First-principles data

* Sc3RuAl3Ge2 (space group P-62m, #189): r²SCAN electrons per atom (filled shells, Sc 3d) 1.8, band centre from the Fermi level (filled shells, Sc 3d) -2.15 eV, electrons per atom (filled shells, Ru 4d) 7.6, band centre from the Fermi level (filled shells, Ru 4d) -2.22 eV, electrons per atom (filled shells, Al 3p) 2.2, band centre from the Fermi level (filled shells, Al 3p) -3.56 eV
* Na2Cu2Te3 (space group C2/m, #12): r²SCAN+rVV10 electrons per atom (filled shells, Cu 3d) 9.8, band centre from the Fermi level (filled shells, Cu 3d) -2.53 eV, electrons per atom (filled shells, Te 5s) 1.8, band centre from the Fermi level (filled shells, Te 5s) -11.22 eV, electrons per atom (filled shells, Te 5p) 4.8, band centre from the Fermi level (filled shells, Te 5p) -2.70 eV
* NaTbF4 (space group I41/amd): r²SCAN electrons per atom (filled shells, Tb 5d) 1.0, band centre from the valence band top (filled shells, Tb 5d) -2.30 eV, electrons per atom (filled shells, F 2p) 5.6, band centre from the valence band top (filled shells, F 2p) -1.39 eV
* BaInGeF (space group P4/nmm, #129): r²SCAN+rVV10 electrons per atom (filled shells, Ba 5p) 5.9, band centre from the Fermi level (filled shells, Ba 5p) -13.62 eV, electrons per atom (filled shells, In 5s) 1.0, band centre from the Fermi level (filled shells, In 5s) -6.00 eV, electrons per atom (filled shells, In 5p) 1.9, band centre from the Fermi level (filled shells, In 5p) -4.19 eV
* NbFeP2 (space group Pnma): r²SCAN electrons per atom (filled shells, Nb 4d) 4.4, band centre from the Fermi level (filled shells, Nb 4d) -3.36 eV, electrons per atom (filled shells, Fe 3d) 6.8, band centre from the Fermi level (filled shells, Fe 3d) -2.81 eV, electrons per atom (filled shells, P 3p) 3.6, band centre from the Fermi level (filled shells, P 3p) -4.50 eV
* Y3Mg3RhAu2 (space group P-62m): r²SCAN electrons per atom (filled shells, Y 4d) 2.2, band centre from the Fermi level (filled shells, Y 4d) -2.13 eV, electrons per atom (filled shells, Rh 4d) 8.8, band centre from the Fermi level (filled shells, Rh 4d) -2.28 eV, electrons per atom (filled shells, Au 5d) 9.6, band centre from the Fermi level (filled shells, Au 5d) -5.27 eV
* WCo5Pt6 (space group Cmmm, #65): r²SCAN electrons per atom (filled shells, W 5d) 4.9, band centre from the Fermi level (filled shells, W 5d) -3.87 eV, electrons per atom (filled shells, Co 3d) 7.6, band centre from the Fermi level (filled shells, Co 3d) -2.67 eV, electrons per atom (filled shells, Pt 5d) 8.9, band centre from the Fermi level (filled shells, Pt 5d) -4.12 eV
* TbNiGe2 (space group Cmcm, #63): r²SCAN electrons per atom (filled shells, Tb 5d) 2.2, band centre from the Fermi level (filled shells, Tb 5d) -2.90 eV, electrons per atom (filled shells, Ni 3d) 8.9, band centre from the Fermi level (filled shells, Ni 3d) -2.43 eV, electrons per atom (filled shells, Ge 4s) 1.4, band centre from the Fermi level (filled shells, Ge 4s) -9.28 eV
* Sr2NiZn6 (space group P-3m1, #164): r²SCAN electrons per atom (filled shells, Ni 3d) 9.1, band centre from the Fermi level (filled shells, Ni 3d) -1.56 eV, electrons per atom (filled shells, Zn 3d) 10, band centre from the Fermi level (filled shells, Zn 3d) -7.40 eV
* LaCuZnIn (space group F-43m, #216): r²SCAN electrons per atom (filled shells, Zn 3d) 9.9, band centre from the Fermi level (filled shells, Zn 3d) -7.76 eV, electrons per atom (filled shells, In 5s) 1.2, band centre from the Fermi level (filled shells, In 5s) -5.96 eV, electrons per atom (filled shells, In 5p) 2.6, band centre from the Fermi level (filled shells, In 5p) -2.47 eV
* CsMn2V2O7Cl (space group Pma2, #28): r²SCAN+U electrons per atom (filled shells, Cs 5p) 6.0, band centre from the valence band top (filled shells, Cs 5p) -7.44 eV, electrons per atom (filled shells, Mn 3d) 5.1, band centre from the valence band top (filled shells, Mn 3d) -2.72 eV, electrons per atom (filled shells, V 3d) 2.9, band centre from the valence band top (filled shells, V 3d) -4.53 eV
* TmAuAl (space group Pnma): r²SCAN electrons per atom (filled shells, Tm 5d) 2.1, band centre from the Fermi level (filled shells, Tm 5d) -2.65 eV, electrons per atom (filled shells, Au 5d) 9.5, band centre from the Fermi level (filled shells, Au 5d) -5.60 eV, electrons per atom (filled shells, Al 3p) 2.5, band centre from the Fermi level (filled shells, Al 3p) -2.90 eV
* La2NiScSe5 (space group Cmc21): r²SCAN electrons per atom (filled shells, La 5d) 1.8, electrons per atom (filled shells, La 4f) 0.2, band centre from the Fermi level (filled shells, La 4f) -2.41 eV, electrons per atom (filled shells, Ni 3d) 8.7, band centre from the Fermi level (filled shells, Ni 3d) -1.94 eV, electrons per atom (filled shells, Sc 3d) 1.7
* Ba5Au3 (space group C2/m): r²SCAN electrons per atom (filled shells, Ba 5p) 6.0, band centre from the Fermi level (filled shells, Ba 5p) -14.55 eV, electrons per atom (filled shells, Au 5d) 9.8, band centre from the Fermi level (filled shells, Au 5d) -4.67 eV
* SrZnGa3 (space group I4mm, #107): r²SCAN electrons per atom (filled shells, Zn 3d) 9.9, band centre from the Fermi level (filled shells, Zn 3d) -7.63 eV, electrons per atom (filled shells, Ga 4s) 1.2, band centre from the Fermi level (filled shells, Ga 4s) -6.23 eV, electrons per atom (filled shells, Ga 4p) 2.5, band centre from the Fermi level (filled shells, Ga 4p) -3.08 eV
* Hf6Fe5Zn (space group Immm, #71): r²SCAN electrons per atom (filled shells, Hf 5d) 3.2, band centre from the Fermi level (filled shells, Hf 5d) -2.27 eV, electrons per atom (filled shells, Fe 3d) 6.9, band centre from the Fermi level (filled shells, Fe 3d) -1.63 eV, electrons per atom (filled shells, Zn 3d) 9.9, band centre from the Fermi level (filled shells, Zn 3d) -7.59 eV